Calculations on SrCu3InSe4 [Ama2] (on the lattice of SrCu3InS4) with DFT-r2SCAN yield an average distance from each atom to its closest neighbor of 2.432 Å and an average distance from the Se site to its first coordination shell of 2.433 Å.